According to r2SCAN+rVV10, the reaction Si-N + HBr → Si-Br + H-N of one molecule with one Si-N bond in amorphous SiN:H containing 20 at.% hydrogen (modeled as Si44N62H26) (attack at the Si of one SiN4 unit, 1.74 Å bond taken as typical, leaving N shared by 3 Si at 116° and 126° to this bond) (remark: this method missed its lab check on reaction energies; the glass is a bond-switching model; the molecule splits at another bond first) has a free energy of reaction (each gas at 1 bar, 25 °C) of 1.78 eV, a free energy of reaction (each gas at 1 bar, 400 °C) of 2.38 eV and a free energy of reaction (each gas at 1 bar, 900 °C) of 3.15 eV.

According to r2SCAN+rVV10, the reaction Si-CH3 + H2O → Si-OH + CH4 of one molecule with one Si-CH3 bond in organosilicate glass (SiCOH) with two methyl groups to three Si (modelled as Si27C18O45H54) (at one 1.83 Å bond picked for a low transition state, with the attacked Si bonded to 3 O and 1 C, and the leaving C to 3 H and 1 Si at angles of 111°, 111° and 111° to the bond) (remark: this method missed its lab check on reaction energies; the glass is a bond-switching model) has a free energy of reaction (each gas at 1 bar, with the by-product removed to the gas, 25 °C) of -1.06 eV, a free energy of reaction (each gas at 1 bar, with the by-product removed to the gas, 400 °C) of -0.95 eV and a free energy of reaction (each gas at 1 bar, with the by-product removed to the gas, 900 °C) of -0.79 eV.

According to r2SCAN+rVV10, the reaction Si-N + HF → Si-F + H-N of one molecule with one Si-N bond in Si2N2O (amorphous) (one site chosen for a low-lying product: 1.76 Å bond, attacked Si with 2 O and 2 N neighbors, leaving N with 3 Si neighbors, angles to the bond 116° and 130°) (remark: this method missed its lab check on reaction energies; a learned potential made the glass; the molecule splits at another bond first; the attacked bond doesn't fully break) has a free energy of reaction (each gas at 1 bar, 25 °C) of -0.97 eV, a free energy of reaction (each gas at 1 bar, 400 °C) of -0.37 eV and a free energy of reaction (each gas at 1 bar, 900 °C) of 0.41 eV.

According to r2SCAN+rVV10, the reaction Si-N + H2O → Si-OH + H-N of one molecule with one Si-N bond in amorphous SiCN:H with a hydrogen content of 39 at.% (simulation cell Si36N22C28H54) (attack at the Si of one SiN4 unit, 1.72 Å bond taken as typical, leaving N shared by 3 Si at 120° and 127° to this bond) (remark: this method missed its lab check on reaction energies; the glass is a bond-switching model; other bonds change too; the attacked bond doesn't fully break) has a free energy of reaction (each gas at 1 bar, 25 °C) of 1.55 eV, a free energy of reaction (each gas at 1 bar, 400 °C) of 2.23 eV and a free energy of reaction (each gas at 1 bar, 900 °C) of 3.10 eV.

According to r2SCAN+rVV10, the reaction Si-N + H2O → Si-OH + H-N of one molecule with one Si-N bond in amorphous SiBCN containing 8 atomic percent hydrogen (modeled as Si28B24N54C8H10) (for one typical 1.72 Å bond joining the target Si (neighbors: 3 N, 1 C) to the leaving N (neighbors: 1 B, 2 Si, angles to this bond 108° and 117°)) (remark: this method missed its lab check on reaction energies; the glass is a bond-switching model; other bonds change too; this glass's gap and easiest reactions may be those of defects; the attacked bond doesn't fully break) has a free energy of reaction (each gas at 1 bar, 25 °C) of 1.25 eV, a free energy of reaction (each gas at 1 bar, 400 °C) of 1.93 eV and a free energy of reaction (each gas at 1 bar, 900 °C) of 2.81 eV.

According to r2SCAN+rVV10, the reaction La-O + H2O → La-OH + H-O of one molecule with one La-O bond in La2Si2O7 (amorphous) (for cleavage of one typical La–O bond of length 2.64 Å, La center bound to 8 O, departing O bound to 1 Si and 3 La, angles at O of 94°, 98° and 113° to the bond) (remark: this method missed its lab check on reaction energies; a learned potential made the glass; other bonds change too; the search is unsure in glasses with a metal; the attacked bond doesn't fully break) has a free energy of reaction (each gas at 1 bar, 25 °C) of 0.22 eV, a free energy of reaction (each gas at 1 bar, 400 °C) of 0.87 eV and a free energy of reaction (each gas at 1 bar, 900 °C) of 1.69 eV.

At the r2SCAN+rVV10 level, the reaction Si-N + H2O → Si-OH + H-N of one molecule with one Si-N bond in amorphous SiCN:H with a hydrogen content of 21 at.% (simulation cell Si46N32C26H28) (at one 1.79 Å bond picked for a low transition state and for a low product, with the attacked Si bonded to 1 H and 3 N, and the leaving N to 3 Si at angles of 89° and 120° to the bond) (remark: this method missed its lab check on reaction energies; the glass is a bond-switching model; this glass's gap and easiest reactions may be those of defects) shows a free energy of reaction (each gas at 1 bar, 25 °C) of -1.24 eV, a free energy of reaction (each gas at 1 bar, 400 °C) of -0.63 eV and a free energy of reaction (each gas at 1 bar, 900 °C) of 0.14 eV.

At the r2SCAN+rVV10 level, the reaction Si-CH3 + HCl → Si-Cl + CH4 of one molecule with one Si-CH3 bond in Si30C10O55H30 model of organosilicate glass (SiCOH) with a methyl-to-silicon ratio of 1:3 (scission of one 1.84 Å bond chosen for its low-energy product, with 3 O and 1 C around the attacked silicon and 3 H and 1 Si around the leaving carbon, whose other bonds lie 111°, 111° and 111° from it) (remark: this method missed its lab check on reaction energies; the glass is a bond-switching model) shows a free energy of reaction (each gas at 1 bar, with the by-product removed to the gas, 25 °C) of -0.93 eV, a free energy of reaction (each gas at 1 bar, with the by-product removed to the gas, 400 °C) of -0.88 eV and a free energy of reaction (each gas at 1 bar, with the by-product removed to the gas, 900 °C) of -0.79 eV.

According to r2SCAN+rVV10, the reaction Si-C + H2 → Si-H + H-C of one molecule with one Si-C bond in hydrogenated amorphous silicon carbide (a-SiC:H, 42 at.% H, Si40C44H60 cell) (at one 1.94 Å bond picked for a low transition state, with the attacked Si bonded to 3 C and 1 Si, and the leaving C to 1 H and 3 Si at angles of 105°, 111° and 112° to the bond) (remark: this method missed its lab check on reaction energies; the glass is a bond-switching model) has a free energy of reaction (each gas at 1 bar, 25 °C) of 0.43 eV, a free energy of reaction (each gas at 1 bar, 400 °C) of 0.94 eV and a free energy of reaction (each gas at 1 bar, 900 °C) of 1.64 eV.

According to r2SCAN+rVV10, the reaction Si-C + H2 → Si-H + H-C of one molecule with one Si-C bond in amorphous SiOCN containing 11 atomic percent hydrogen (modeled as Si40O40N18C10H14) (at one 1.93 Å bond picked as typical, with the attacked Si bonded to 1 O, 1 N and 2 C, and the leaving C to 4 Si at angles of 102°, 107° and 113° to the bond) (remark: this method missed its lab check on reaction energies; the glass is a bond-switching model) has a free energy of reaction (each gas at 1 bar, 25 °C) of 1.76 eV, a free energy of reaction (each gas at 1 bar, 400 °C) of 2.28 eV and a free energy of reaction (each gas at 1 bar, 900 °C) of 3.00 eV.

According to r2SCAN+rVV10, the reaction P=O + NH3 → P(NH2)-OH of one molecule with one P=O bond in BPSG with an atomic ratio B:P:Si = 3:2:14 (modeled as Si28B6P4O75) (at a 1.45 Å bond chosen as representative, where the P under attack has four O neighbors at 1.45, 1.56, 1.56 and 1.58 Å and the O of the double bond is bonded to 1 P) (remark: this method missed its lab check on reaction energies; the glass is a bond-switching model) has a free energy of reaction (each gas at 1 bar, 25 °C) of 1.26 eV, a free energy of reaction (each gas at 1 bar, 400 °C) of 1.91 eV and a free energy of reaction (each gas at 1 bar, 900 °C) of 2.73 eV.

At the r2SCAN+rVV10 level, the reaction Si-H + H2O → Si-OH + H2 of one molecule with one Si-H bond in silicon-rich hydrogenated amorphous silicon nitride (SiN:H) with 13% H (modelled as Si52N56H16) (at one 1.49 Å bond picked for a low transition state and for a low product, with the attacked Si bonded to 2 H and 2 N, and the leaving H to 1 Si) (remark: this method missed its lab check on reaction energies; the glass is a bond-switching model) shows a free energy of reaction (each gas at 1 bar, with the by-product removed to the gas, 25 °C) of -1.37 eV, a free energy of reaction (each gas at 1 bar, with the by-product removed to the gas, 400 °C) of -1.23 eV and a free energy of reaction (each gas at 1 bar, with the by-product removed to the gas, 900 °C) of -1.09 eV.

At the r2SCAN+rVV10 level, the reaction Ga-O + HF → Ga-F + H-O of one molecule with one Ga-O bond in InGaZnO4 (amorphous) (one representative 1.84 Å bond forming angles of 104°, 121° and 135° at O, with 4 O ligands on the attacked Ga and 2 Ga and 2 In on the leaving O) (remark: this method missed its lab check on reaction energies; a learned potential made the glass; other bonds change too; the search is unsure in glasses with a metal; the molecule falls apart with no barrier; the attacked bond doesn't fully break) shows a free energy of reaction (each gas at 1 bar, 25 °C) of 0.05 eV, a free energy of reaction (each gas at 1 bar, 400 °C) of 0.61 eV and a free energy of reaction (each gas at 1 bar, 900 °C) of 1.33 eV.

According to r2SCAN+rVV10, the reaction Si-F + HBr → Si-Br + HF of one molecule with one Si-F bond in amorphous silicon oxyfluoride (SiOF) whose F atomic fraction is 7% (represented by Si36F8O68) (for a single 1.58 Å bond judged typical, the attacked silicon binding fluorine at 1.58 Å and three oxygen atoms at 1.60, 1.62 and 1.62 Å, the leaving fluorine binding 1 Si) (remark: this method missed its lab check on reaction energies; the glass is a bond-switching model) has a free energy of reaction (each gas at 1 bar, with the by-product removed to the gas, 25 °C) of 0.88 eV, a free energy of reaction (each gas at 1 bar, with the by-product removed to the gas, 400 °C) of 0.89 eV and a free energy of reaction (each gas at 1 bar, with the by-product removed to the gas, 900 °C) of 0.89 eV.

At the r2SCAN+rVV10 level, the reaction La-O + HF → La-F + H-O of one molecule with one La-O bond in La2O3 (amorphous) (one typical site with d(La–O) = 2.46 Å, CN(attacked La) = 7 O, CN(leaving O) = 4 La, ∠La–O–La = 104°, 106° and 135° to this bond) (remark: this method missed its lab check on reaction energies; a learned potential made the glass; other bonds change too; the search is unsure in glasses with a metal; the molecule falls apart with no barrier) shows a free energy of reaction (each gas at 1 bar, 25 °C) of -1.15 eV, a free energy of reaction (each gas at 1 bar, 400 °C) of -0.58 eV and a free energy of reaction (each gas at 1 bar, 900 °C) of 0.15 eV.

At the r2SCAN+rVV10 level, the reaction Si-Si + NH3 → Si-NH2 + H-Si of one molecule with one Si-Si bond in hydrogenated amorphous Si network (H12Si108) in which 10% of the atoms are H (at a 2.33 Å bond chosen as representative, where the Si under attack is bound to 4 Si and the departing Si to 4 Si, the latter's back bonds at 98°, 99° and 102° to the bond) (remark: this method missed its lab check on reaction energies; a learned potential made the glass; other bonds change too; some cells of the glass have a lower form) shows a free energy of reaction (each gas at 1 bar, 25 °C) of 1.89 eV, a free energy of reaction (each gas at 1 bar, 400 °C) of 2.54 eV and a free energy of reaction (each gas at 1 bar, 900 °C) of 3.35 eV.

At the r2SCAN+rVV10 level, the reaction Si-O + H2O → Si-OH + H-O of one molecule with one Si-O bond in methylated silica glass (SiCOH) with equal numbers of methyl groups and Si atoms (simulation cell Si22C22O33H66) (at one Si–O–Si linkage of 152°, 1.62 Å breaking bond selected for a low-energy saddle point, target Si bonded to 3 O and 1 C, leaving O to 2 Si) (remark: this method missed its lab check on reaction energies; the glass is a bond-switching model) shows a free energy of reaction (each gas at 1 bar, 25 °C) of 0.52 eV, a free energy of reaction (each gas at 1 bar, 400 °C) of 1.14 eV and a free energy of reaction (each gas at 1 bar, 900 °C) of 1.94 eV.

According to r2SCAN+rVV10, the reaction Al-N + H2 → Al-H + H-N of one molecule with one Al-N bond in AlN (amorphous) (one typical site with d(Al–N) = 1.97 Å, CN(attacked Al) = 4 N, CN(leaving N) = 4 Al, ∠Al–N–Al = 89°, 107° and 112° to this bond) (remark: this method missed its lab check on reaction energies; a learned potential made the glass; other bonds change too; the search is unsure in glasses with a metal) has a free energy of reaction (each gas at 1 bar, 25 °C) of 1.51 eV, a free energy of reaction (each gas at 1 bar, 400 °C) of 2.03 eV and a free energy of reaction (each gas at 1 bar, 900 °C) of 2.73 eV.

According to r2SCAN+rVV10, the reaction Ge-S + HF → Ge-F + H-S of one molecule with one Ge-S bond in GeS2 (amorphous) (one site picked for a low-lying product, d(Ge–S) = 2.14 Å, ∠Ge–S–Ge = 100°, attacked Ge bound to 3 S, leaving S to 2 Ge) (remark: this method missed its lab check on reaction energies; a learned potential made the glass; the molecule splits at another bond first; the attacked bond doesn't fully break) has a free energy of reaction (each gas at 1 bar, 25 °C) of -0.42 eV, a free energy of reaction (each gas at 1 bar, 400 °C) of 0.12 eV and a free energy of reaction (each gas at 1 bar, 900 °C) of 0.80 eV.

According to r2SCAN+rVV10, the reaction Al-O + NH3 → Al-NH2 + H-O of one molecule with one Al-O bond in Al2O3 (amorphous) (one typical site with d(Al–O) = 1.91 Å, CN(attacked Al) = 5 O, CN(leaving O) = 4 Al, ∠Al–O–Al = 91°, 92° and 156° to this bond) (remark: this method missed its lab check on reaction energies; a learned potential made the glass; other bonds change too; the search is unsure in glasses with a metal; the attacked bond doesn't fully break) has a free energy of reaction (each gas at 1 bar, 25 °C) of 2.83 eV, a free energy of reaction (each gas at 1 bar, 400 °C) of 3.48 eV and a free energy of reaction (each gas at 1 bar, 900 °C) of 4.31 eV.

At the r2SCAN+rVV10 level, the reaction Hf-N + HF → Hf-F + H-N of one molecule with one Hf-N bond in amorphous Hf2Si2O5N2 (at one 2.33 Å bond picked for a low transition state, with the attacked Hf bonded to 3 N and 2 O, and the leaving N to 2 Si and 2 Hf at angles of 85°, 87° and 141° to the bond) (remark: this method missed its lab check on reaction energies; a learned potential made the glass; other bonds change too; the search is unsure in glasses with a metal; the molecule falls apart with no barrier; the attacked bond doesn't fully break) shows a free energy of reaction (each gas at 1 bar, 25 °C) of -1.07 eV, a free energy of reaction (each gas at 1 bar, 400 °C) of -0.47 eV and a free energy of reaction (each gas at 1 bar, 900 °C) of 0.29 eV.

According to r2SCAN+rVV10, the reaction Si-O + HF → Si-F + H-O of one molecule with one Si-O bond in SiO2 glass with six Si atoms per OH group (represented by Si36O75H6) (one site picked for a low-lying product, d(Si–O) = 1.62 Å, ∠Si–O–Si = 138°, attacked Si bound to 4 O, leaving O to 2 Si) (remark: this method missed its lab check on reaction energies; the glass is a bond-switching model) has a free energy of reaction (each gas at 1 bar, 25 °C) of -0.33 eV, a free energy of reaction (each gas at 1 bar, 400 °C) of 0.21 eV and a free energy of reaction (each gas at 1 bar, 900 °C) of 0.91 eV.

According to r2SCAN+rVV10, the reaction P-O + NH3 → P-NH2 + H-O of one molecule with one P-O bond in P-doped amorphous SiO2 (PSG) with eight Si atoms for every P atom (simulation cell Si32P4O74) (one typical site, d(P–O) = 1.57 Å, ∠P–O–Si = 134°, attacked P coordination 4 O, leaving O coordination 1 P + 1 Si) (remark: this method missed its lab check on reaction energies; the glass is a bond-switching model; other bonds change too) has a free energy of reaction (each gas at 1 bar, 25 °C) of 0.76 eV, a free energy of reaction (each gas at 1 bar, 400 °C) of 1.38 eV and a free energy of reaction (each gas at 1 bar, 900 °C) of 2.16 eV.

According to r2SCAN+rVV10, the reaction Mg-O + HF → Mg-F + H-O of one molecule with one Mg-O bond in MgSiO3 (amorphous) (one reaction site selected for a low transition state, bond length 2.03 Å, 5 O on the attacked Mg, 1 Si and 2 Mg on the leaving O, angles to that bond at O of 132° and 134°) (remark: this method missed its lab check on reaction energies; a learned potential made the glass; other bonds change too; the search is unsure in glasses with a metal; the molecule falls apart with no barrier; the attacked bond doesn't fully break) has a free energy of reaction (each gas at 1 bar, 25 °C) of -0.88 eV, a free energy of reaction (each gas at 1 bar, 400 °C) of -0.29 eV and a free energy of reaction (each gas at 1 bar, 900 °C) of 0.49 eV.